## CdSnGeAsP (P1)
r2SCAN+rVV10 results
theoretical VBM–CBM gap: 0.00 eV

## Ba3MoO6 (P21/c)
a calculation of effective masses (r2SCAN on HSE06's structure, without spin-orbit coupling) results
energy of the lowest opposite-spin conduction state above the conduction band minimum: 0.00 eV
splitting between the lowest and next conduction bands at the conduction band minimum: 0.33 eV
minimum splitting between the top two valence bands near the VBM: 0.00 eV
lowest hole effective mass in any crystal direction: 3.24 mₑ
largest principal effective mass of holes: 7.58 mₑ
magnitude of the exchange splitting of the valence band edge: 0.00 eV